* 2H-WS2, Cu_W, chemical potentials referenced to the elemental phases: r²SCAN+rVV10 with HSE06 band edges (remark: not checked against measurements) formation energy ΔEf with the Fermi level at the center of the bandgap 5.51 eV, lowest-formation-energy charge state at midgap -1 e
* wurtzite GaN in P63mc, Sr on Ga's site, with the pure elements as reservoirs: HSE06 hybrid DFT (remark: not checked against measurements) formation energy ΔEf with the Fermi level at the center of the bandgap 2.90 eV, lowest-formation-energy charge state at midgap -1 e, defect formation energy at the valence band maximum (q = +1) 3.56 eV, defect formation energy at the valence band maximum (q = 0) 3.83 eV, defect formation energy at the valence band maximum (q = -1) 4.51 eV
* ZnInGaO4 in R3m, #160, Y_Ga, chemical potentials referenced to the elemental phases: r²SCAN with HSE06 band edges (remark: not checked against measurements) formation energy ΔEf with the Fermi level at the center of the bandgap -3.19 eV, lowest-formation-energy charge state at midgap 0.00 e
* WO3 in P21/c, #14, C_W, chemical potentials referenced to the elemental phases: HSE06 hybrid DFT (remark: a hybrid suits this metal reservoir poorly; not checked against measurements) formation energy ΔEf with the Fermi level at the center of the bandgap 6.95 eV, lowest-formation-energy charge state at midgap 2 e, defect formation energy at the valence band maximum (q = +2) 3.84 eV, defect formation energy at the valence band maximum (q = -2) 11.03 eV
* CuAu-ordered GaAlAs2 in P-4m2, interstitial Li, an ordered alloy, with the pure elements as reservoirs: rev-vdW-DF2 with HSE06 band edges (remark: a lower state may be missing; not checked against measurements) formation energy ΔEf with the Fermi level at the center of the bandgap -0.34 eV, lowest-formation-energy charge state at midgap 1 e
* zincblende GaSb, As_i, chemical potentials referenced to the elemental phases: rev-vdW-DF2 with HSE06 band edges (remark: an unsure finite-size correction; a lower state may be missing; not checked against measurements) formation energy ΔEf with the Fermi level at the center of the bandgap 2.64 eV, lowest-formation-energy charge state at midgap 1 e
* ferroelectric orthorhombic HfO2, P_Hf, chemical potentials referenced to the elemental phases: rev-vdW-DF2 with HSE06 band edges (remark: not checked against measurements) formation energy ΔEf with the Fermi level at the center of the bandgap 7.11 eV, lowest-formation-energy charge state at midgap -1 e
* romarchite (SnO), P_O, chemical potentials referenced to the elemental phases: HSE06 hybrid DFT (remark: an unsure finite-size correction; not checked against measurements) formation energy ΔEf with the Fermi level at the center of the bandgap 4.53 eV, lowest-formation-energy charge state at midgap -1 e, defect formation energy at the valence band maximum (q = -1) 4.70 eV
* ZrSiO4 in I41/amd, F on O's site, with the pure elements as reservoirs: r²SCAN with HSE06 band edges (remark: not checked against measurements) formation energy ΔEf with the Fermi level at the center of the bandgap -0.02 eV, lowest-formation-energy charge state at midgap 1 e
* cubic Y2O3 in Ia-3, La on Y's site, on the 8a site with 6 O neighbours at a mean 2.28 Å, with the pure elements as reservoirs: r²SCAN with HSE06 band edges (remark: not checked against measurements) formation energy ΔEf with the Fermi level at the center of the bandgap 0.80 eV, lowest-formation-energy charge state at midgap 0.00 e
* α-quartz SiO2 in P3221, N on O's site, with the pure elements as reservoirs: rev-vdW-DF2 with HSE06 band edges (remark: not checked against measurements) formation energy ΔEf with the Fermi level at the center of the bandgap 4.98 eV, lowest-formation-energy charge state at midgap -1 e
* cubic ZnSe, Na_i, chemical potentials referenced to the elemental phases: HSE06 hybrid DFT (remark: a lower state may be missing; not checked against measurements) formation energy ΔEf with the Fermi level at the center of the bandgap -0.04 eV, lowest-formation-energy charge state at midgap 1 e, defect formation energy at the valence band maximum (q = +1) -1.25 eV
* In3AlAs4 in P-43m, #215, B_In, atomically ordered alloy, each species in equilibrium with its pure elemental phase: rev-vdW-DF2 with HSE06 band edges (remark: not checked against measurements) formation energy ΔEf with the Fermi level at the center of the bandgap 1.34 eV, lowest-formation-energy charge state at midgap 0.00 e
* MgAl2O4 spinel in Fd-3m, B on O's site, with the pure elements as reservoirs: rev-vdW-DF2 with HSE06 band edges (remark: an unsure finite-size correction; not checked against measurements) formation energy ΔEf with the Fermi level at the center of the bandgap 9.95 eV, lowest-formation-energy charge state at midgap 3 e
* anosovite-type Ta3N5, Hf_Ta, 4c Wyckoff site, 6 N neighbors at an average of 2.08 Å, chemical potentials referenced to the elemental phases (Δμi = 0): rev-vdW-DF2 with HSE06 band edges (remark: not checked against measurements) formation energy ΔEf with the Fermi level at the center of the bandgap -0.62 eV, lowest-formation-energy charge state at midgap -1 e
* 3R-MoS2 in R3m, #160, Y_Mo, chemical potentials referenced to the elemental phases: rev-vdW-DF2 with HSE06 band edges (remark: not checked against measurements) formation energy ΔEf with the Fermi level at the center of the bandgap 0.36 eV, lowest-formation-energy charge state at midgap -1 e
* ZrO2 in Pca21, As on Zr's site, with the pure elements as reservoirs: HSE06 hybrid DFT (remark: a hybrid suits this metal reservoir poorly; not checked against measurements) formation energy ΔEf with the Fermi level at the center of the bandgap 8.19 eV, lowest-formation-energy charge state at midgap -1 e, defect formation energy at the valence band maximum (q = +1) 5.87 eV, defect formation energy at the valence band maximum (q = -1) 10.96 eV
* hexagonal CdS, P_Cd, chemical potentials referenced to the elemental phases: r²SCAN+rVV10 with HSE06 band edges (remark: not checked against measurements) formation energy ΔEf with the Fermi level at the center of the bandgap 2.93 eV, lowest-formation-energy charge state at midgap 1 e
* rutile MgF2 in P42/mnm, W on Mg's site, with the pure elements as reservoirs: r²SCAN with HSE06 band edges (remark: not checked against measurements) formation energy ΔEf with the Fermi level at the center of the bandgap 6.30 eV, lowest-formation-energy charge state at midgap 1 e
* cristobalite-like GeSe2 in I-42d, #122, B_i, chemical potentials referenced to the elemental phases: r²SCAN+rVV10 with HSE06 band edges (remark: a lower state may be missing; not checked against measurements) formation energy ΔEf with the Fermi level at the center of the bandgap 1.77 eV, lowest-formation-energy charge state at midgap 0.00 e
* HfZrO4 in Cmmm, #65, As_i, chemical potentials referenced to the elemental phases: HSE06 hybrid DFT (remark: a lower state may be missing; the guest may have taken a host atom's site; not checked against measurements) formation energy ΔEf with the Fermi level at the center of the bandgap 3.27 eV, lowest-formation-energy charge state at midgap 3 e, defect formation energy at the valence band maximum (q = +3) -4.71 eV
* LiNbO3-type LiTaO3, W_i, chemical potentials referenced to the elemental phases: rev-vdW-DF2 with HSE06 band edges (remark: a lower state may be missing; an unsure finite-size correction; the guest may have taken a host atom's site; not checked against measurements) formation energy ΔEf with the Fermi level at the center of the bandgap -1.52 eV, lowest-formation-energy charge state at midgap 6 e
* Si2CN4 in Aea2, #41, Ga_Si, chemical potentials referenced to the elemental phases: rev-vdW-DF2 with HSE06 band edges (remark: not checked against measurements) formation energy ΔEf with the Fermi level at the center of the bandgap 1.88 eV, lowest-formation-energy charge state at midgap -1 e
* cubic BAs in F-43m, #216, Ga_B, chemical potentials referenced to the elemental phases: rev-vdW-DF2 with HSE06 band edges (remark: not checked against measurements) formation energy ΔEf with the Fermi level at the center of the bandgap 1.19 eV, lowest-formation-energy charge state at midgap 0.00 e
* rutile GeO2 in P42/mnm, interstitial N, with the pure elements as reservoirs: HSE06 hybrid DFT (remark: a lower state may be missing; not checked against measurements) formation energy ΔEf with the Fermi level at the center of the bandgap 6.45 eV, lowest-formation-energy charge state at midgap 0.00 e, defect formation energy at the valence band maximum (q = +1) 4.73 eV, defect formation energy at the valence band maximum (q = 0) 6.45 eV, defect formation energy at the valence band maximum (q = -1) 9.48 eV
* 3C-SiC in F-43m, Sc on Si's site, with the pure elements as reservoirs: rev-vdW-DF2 with HSE06 band edges (remark: not checked against measurements) formation energy ΔEf with the Fermi level at the center of the bandgap 2.67 eV, lowest-formation-energy charge state at midgap -1 e
* α-Si3N4, Ar_i, chemical potentials referenced to the elemental phases: HSE06 hybrid DFT (remark: a lower state may be missing; not checked against measurements) formation energy ΔEf with the Fermi level at the center of the bandgap 3.19 eV, lowest-formation-energy charge state at midgap 0.00 e, defect formation energy at the valence band maximum (q = 0) 3.19 eV, defect formation energy at the valence band maximum (q = -2) 14.29 eV
* GaAl7N8 in Cm, interstitial Zn, an ordered alloy, with the pure elements as reservoirs: r²SCAN with HSE06 band edges (remark: a lower state may be missing; not checked against measurements) formation energy ΔEf with the Fermi level at the center of the bandgap 5.77 eV, lowest-formation-energy charge state at midgap 2 e
* tetragonal BaTiO3 in P4mm, interstitial Cu, with the pure elements as reservoirs: rev-vdW-DF2 with HSE06 band edges (remark: the perfect host is probably unstable at 0 K; a lower state may be missing; not checked against measurements) formation energy ΔEf with the Fermi level at the center of the bandgap 2.32 eV, lowest-formation-energy charge state at midgap 2 e
* zincblende InAs, Ta_In, chemical potentials referenced to the elemental phases: rev-vdW-DF2 with HSE06 band edges (remark: not checked against measurements) formation energy ΔEf with the Fermi level at the center of the bandgap 1.20 eV, lowest-formation-energy charge state at midgap 2 e
* zincblende GaAs in F-43m, #216, C_As, chemical potentials referenced to the elemental phases: rev-vdW-DF2 with HSE06 band edges (remark: not checked against measurements) formation energy ΔEf with the Fermi level at the center of the bandgap 2.02 eV, lowest-formation-energy charge state at midgap -1 e
* trigonal Te, Li_i, chemical potentials referenced to the elemental phases: HSE06 hybrid DFT (remark: an unsure finite-size correction; a lower state may be missing; not checked against measurements) formation energy ΔEf with the Fermi level at the center of the bandgap -0.89 eV, lowest-formation-energy charge state at midgap 1 e, defect formation energy at the valence band maximum (q = +1) -1.25 eV